First-principles data

Task: estimate the r2SCAN result for Ba$_{4}$Cu$_{3}$SnO$_{9}$ in Pm$\bar{3}$n, #223 (evaluated at temperature T = 300 K).
Answer: frequency at 50% cumulative lattice thermal conductivity for 100 nm grains 68 cm^-1 and frequency at 90% cumulative lattice thermal conductivity for 100 nm grains 197 cm^-1

Q: What does r2SCAN give for Zn2BeO3 in Imm2 (at 300 K)?
A: The frequency at 50% cumulative lattice thermal conductivity for 100 nm grains is 109 cm^-1 and the frequency at 90% cumulative lattice thermal conductivity for 100 nm grains is 322 cm^-1.

Task: estimate the r2SCAN+rVV10 result for ScAlSe3 in Pnma, #62 (at T = 600 K).
Answer: frequency at 50% cumulative lattice thermal conductivity for 100 nm grains 55 cm^-1 and frequency at 90% cumulative lattice thermal conductivity for 100 nm grains 114 cm^-1

Task: estimate the r2SCAN result for SrAg$_{2}$O$_{4}$ in I4$_{1}$/a, #88 (evaluated at temperature T = 300 K).
Answer: frequency at 50% cumulative lattice thermal conductivity for 100 nm grains 77 cm^-1 and frequency at 90% cumulative lattice thermal conductivity for 100 nm grains 155 cm^-1